r2SCAN predicts that a palladium interstitial in lead zirconate titanate 50/50 (R3m) has a Bader charge of the Pd atom (defect charge +4) of 0.92 e, a Bader charge of the Pd atom (defect charge +2) of 0.75 e, a Bader charge of the Pd atom (defect charge +1) of 0.42 e and a Bader charge of the Pd atom (defect charge 0) of 0.04 e.

r2SCAN predicts that palladium on the aluminum site in CuAu-ordered GaAlAs2 (P-4m2) (ordered alloy) has a Bader charge of the Pd atom (defect charge -2) of -0.19 e.